Calculated properties

gaseous Se(SiMe3)⁻, singlet, anion of: (trimethylsilyl)selenium by ωB97X-D3(BJ) → r(Se-Si) 2.187 Å
substitutional defect Ni_Hf in an unsupported 1T-HfS2 sheet one monolayer thick by r2SCAN+rVV10 (remark: such values missed their lab check) → charge-state transition level (0/-1) referenced to the VBM 0.78 eV, charge-state transition level (0/-1) under the CBM 0.84 eV, (0/-1) charge transition level relative to the vacuum level -5.93 eV, charge-state transition level (-1/-2) referenced to the VBM 1.25 eV, charge-state transition level (-1/-2) under the CBM 0.38 eV, (-1/-2) charge transition level relative to the vacuum level -5.46 eV
Si(111), with one H on each top Si atom, etch step (*Si)GeH(OH)2 → *Si(OH) + GeH(OH)(g) (GeH(OH) leaving), 1.15 nm² cell by r2SCAN+rVV10 (remark: this method missed its lab check on barriers) → E_act 1.15 eV, overall E_a (max. rise from any state to a later one, incl. desorption) 1.19 eV
polar orthorhombic (Pca21) HfO2 with Sn on 6.25% of the cation sites, (111) film at +2% biaxial strain, one quasi-random Hf30Sn2O64 cell, single domain, axis 1 the long one and 3 along the polarization as counted from fluorite by DFT-LDA (remark: not checked against measurements) → piezoelectric modulus d33,f of a laterally clamped film along the surface normal -0.94 pm/V
alpha-cristobalite SiO2 (101) surface, single silanol coverage 4.9 /nm², reaction O-Hf(MeCp)2(OMe)* + O3 → O-Hf(MeCp)(OMe)(MeCpO3)* (oxidant's insertion; following O-H* + Hf(MeCp)2Me(OMe) → O-Hf(MeCp)2(OMe)* + CH4; the grafted Hf is bonded to one O of the surface), 1.63 nm² surface cell by r2SCAN+rVV10 → zero-point correction to the activation barrier (from an intermediate) 0.00 eV, zero-point correction to E_TS, with the separated reactants as the zero of energy 0.05 eV, ZPE(adsorbed state before reaction) − ZPE(separated reactants) 0.04 eV, zero-point vibrational energy (ZPVE) correction to the reaction energy of the product relative to the separated reactants 0.11 eV
amorphous In-Ga-Zn-O (In:Ga:Zn = 5:1:3), O atom (bonded to 2 In and 1 Zn; 2.90 Å from the defect) at an O vacancy holding one H (charge -1; as H on metal; the missing O was bonded to 2 In, 1 Ga and 1 Zn; nearest metals In at 1.8 Å, In at 1.9 Å, In at 2.7 Å, In at 3.3 Å and Ga at 3.6 Å) by LAK on r2SCAN geometries (remark: such values missed their lab check; a learned potential made the glass; it may ionize in a larger cell; metals trap two of the electrons, and in HSE06 such forms are almost never as stable as charge +1) → NQCC C_Q for ¹⁷O 2.97 MHz
4H-carborundum in P6_3mc, No. 186, O_i-O_i complex, 4H polytype, charge -1, spin 1/2, about C1 symmetry, nucleus: O with 3 Si at 1.75 to 1.91 Å, part of the defect, 2.1 Å from the atom with the most spin by PBEsol on HSE06 geometries (remark: this charge is never the stable one) → isotropic part of the ¹⁷O hyperfine tensor -33.4 MHz, ¹⁷O axial hyperfine parameter b with A∥ = a + 2b -42.7 MHz, ¹⁷O C_Q -4.46 MHz, atomic spin population (Voronoi partitioning) 0.239 electrons
MoSi2 (moly disilicide) in I4/mmm, No. 139, C11b phase, under uniaxial tensile stress along [110] by r2SCAN meta-GGA → σ_true at 1% tensile strain 4.33 GPa, σ_true at 2.5% tensile strain 10.3 GPa, σ_true at 5% tensile strain 18.9 GPa, σ_true at 7.5% tensile strain 25.7 GPa, σ_true at 10% tensile strain 30.9 GPa
adsorbed MoO2Cl2 on amorphous HfO2 at an OH coverage of 6.7 groups per nm², undissociated, 0.84 molecules/nm² by r2SCAN+rVV10 (remark: not checked against measurements; one small patch, and a learned potential made the glass) → E_ads (negative for stable adsorption) -1.93 eV
amorphous In-Ga-Zn oxide (In:Ga:Zn = 2:1:1), O atom (bonded to 3 In and 1 Zn; 2.66 Å from the defect) at an O vacancy (charge +2; the missing O was bonded to 2 In and 1 Zn; nearest metals In at 2.2 Å, Zn at 2.4 Å, In at 2.4 Å, In at 3.1 Å and Zn at 3.2 Å) by LAK on r2SCAN geometries (remark: such values missed their lab check; a learned potential made the glass) → NQCC C_Q for ¹⁷O -2.86 MHz
amorphous InGaZnO4 with 6.9 OH per nm², surface Ga atom (bonded to 3 O, and to O of the adsorbate; 1.1 Å below the adsorbate-free surface's top heavy atom) beside the adsorbed product of the step O-GaEt2* + H2O → O-GaEt(OH)* + C2H6 (earlier: GaEt3 binds at O-H and loses Et as C2H6), coverage 0.86 per nm² by r2SCAN ΔSCF on r2SCAN+rVV10 geometries (remark: its lab check passed, but had no case like this; one small patch, and a learned potential made the glass; the surface is metastable, as it has a lower form; the product may have lower forms) → Ga 2p3/2 binding energy shift relative to the substrate peak 0.82 eV, initial-state component of the Ga 2p3/2 binding energy shift with respect to the substrate line 0.32 eV, final-state (screening) contribution to the Ga 2p3/2 binding energy shift from the substrate line 0.50 eV
bare α-Al2O3(0001), surface Al atom (bonded to 3 O, and to Cl of the adsorbate; 0.3 Å above the adsorbate-free surface's top heavy atom) beside intact adsorbed SiHCl3, coverage 0.73 per nm² by HSE06 ΔSCF on r2SCAN+rVV10 geometries (remark: its lab check passed, but had no case like this; its calibration, in a metal, may not carry over; at best metastable, as a reacted form is lower; a bond of the surface opens) → Al 2p3/2 XPS peak position on a binding-energy scale zeroed at the adsorbate-free surface's vacuum level and calibrated with one measured line 78.47 eV